Simulation summary

| Compound | Method | Remark | Transition-state energy relative to the separately adsorbed reactants [eV] |
|---|---|---|---|
| surface reaction NbBr5* + SiCl3* ⟶ NbBr4* + SiBrCl3* on the Si-terminated NbSi2(10-12) slab | r²SCAN+rVV10//rev-vdW-DF2 | the same calculation in rev-vdW-DF2 missed its lab check; further bonds break past the saddle | 1.10 |